| Crystal | Symmetry | Theory | CBM effective mass [m₀] |
|---|---|---|---|
| InGa5P4As2 | P3m1 | r2SCAN | 0.10 |
| AgCdPO4 | I-4 | PBEsol | 0.40 |